First-principles data

Q: What does WC give for Ti at the vanadium position (13-fold site) in a sheet of vanadium sulfide (V3S2) (6.67% Ti) (remark: doubtful)?
A: The vacuum work function is 4.3 eV.

Task: estimate the DFT-r2SCAN result for a (11-20) film of WTi2VC4 (about 8 Å thick, with Nb for the outermost Ti).
Answer: vacuum work function 4.1 eV

Task: estimate the HISS result for the (010) surface plane of zirconium titanium molybdenum carbide (ZrTiMo2C4) (space group C2/m) (7.7 Å film).
Answer: vacuum work function 3.6 eV

Q: What does HISS give for intermetallic PtAu3(11-20) (space group P-6m2) (8.4 Å film)?
A: The vacuum work function is 4.9 eV.

Q: What does DFT-r2SCAN give for a sheet of Ta2CS2?
A: The vacuum work function is 5.5 eV.

Task: estimate the rev-vdW-DF2 result for a freestanding sheet of zirconium titanium telluride (ZrTiTe4) (space group C2/m) (1 layer) (remark: doubtful).
Answer: vacuum work function 5.0 eV

Q: What does vdW-DF2 give for a (0001) thin film of cobalt zinc germanide (Co3Zn2Ge2) (about 13 Å thick (on the ordered crystal's own axes), with Hg for the outermost Zn)?
A: The vacuum work function is 4.9 eV.

Task: estimate the DFT-HSE06 result for intermetallic Zr4TiZn5(110) (space group P4/mmm) (4.6 Å film).
Answer: vacuum work function 4.1 eV

Task: estimate the DFT-HSE06 result for intermetallic Co3PtPd2(100) (space group C2/m) (10.9 Å film).
Answer: vacuum work function 4.5 eV

Q: What does rev-vdW-DF2 give for the (101) surface of Nb2Ir2In (space group P4/mbm) (9.6 Å film)?
A: The vacuum work function is 4.3 eV.

Q: What does DFT-PBEsol give for intermetallic Ta4Nb(001) (space group I4/m) (11.5 Å film)?
A: The vacuum work function is 3.8 eV.

Task: estimate the DFT-HSE06 result for the (10-10) surface plane of hafnium arsenide (Hf2As) (space group P-62m) (12.5 Å film).
Answer: vacuum work function 3.9 eV

Q: What does DFT (LDA) give for Ni7As2Te(100) (space group I4/mmm) (7.6 Å film)?
A: The vacuum work function is 4.8 eV.

Q: What does vdW-DF2 give for intermetallic AuAg5Zn6(010) (space group Cmmm) (19.7 Å film) (remark: doubtful)?
A: The vacuum work function is 4.9 eV.

Q: What does r2SCAN+SOC give for the (11-20) surface of La2Cu2GeSn (space group P-6m2) (8.8 Å film)?
A: The vacuum work function is 3.5 eV.

Q: What does DFT-PBEsol give for intermetallic CaAuZn3(110) (space group Cmcm) (20.5 Å film)?
A: The vacuum work function is 3.8 eV.

Q: What does DFT-PBEsol give for intermetallic Au2Ag3Cu2(110) (space group Cmmm) (12.0 Å film)?
A: The vacuum work function is 4.6 eV.

Q: What does DFT-PBEsol give for bcc Au(311) (6.4 Å film)?
A: The vacuum work function is 5.2 eV.
Experimentally, Au (Fm-3m) has a work function of 5.3 eV (approximate value).

Q: What does DFT-HSE06 give for the (110) surface of TaW2Mo8 (space group C2/m) (8.3 Å film)?
A: The vacuum work function is 4.1 eV.

Q: What does DFT (LDA) give for intermetallic YNi2Ga(10-10) (space group P6_3/mmc) (10.6 Å film)?
A: The vacuum work function is 3.7 eV.

Task: estimate the DFT-PBEsol result for intermetallic VAu(010) (space group P2_1/m) (8.2 Å film).
Answer: vacuum work function 4.3 eV

Q: What does rev-vdW-DF2 give for intermetallic W2RuPt(100) (space group I4/mmm) (7.8 Å film)?
A: The vacuum work function is 5.0 eV.

Task: estimate the DFT-PBEsol result for intermetallic Ti2Al(10-10) (space group P-62m) (17.3 Å film).
Answer: vacuum work function 3.5 eV

Q: What does BEEF-vdW give for a (100) thin film of intermetallic SrCo2Ga2 (about 10 Å thick)?
A: The vacuum work function is 3.6 eV.